| Compound | Space group | Case | Functional | Remark | Result |
|---|---|---|---|---|---|
| rock salt lead(II) selenide | - | boron replacing lead (B_Pb), in the growth that favours it most, with chemical potentials relative to the elements of -0.15 eV for B and -1.01 eV for Pb | r2SCAN+rVV10 with HSE06 band edges + a hydrogenic model with r2SCAN's band mass | not checked against measurements | energy of formation for net charge 0 with the electron chemical potential at the VBM 1.94 eV |
| MgZnO2 | Pmc21 | interstitial C, an ordered alloy, in the growth that favours it most, with chemical potentials relative to the elements of 0 eV for C | r2SCAN with HSE06 band edges | a lower state may be missing; an unsure finite-size correction; not checked against measurements | energy of formation for net charge +4 with the electron chemical potential at the VBM -2.77 eV |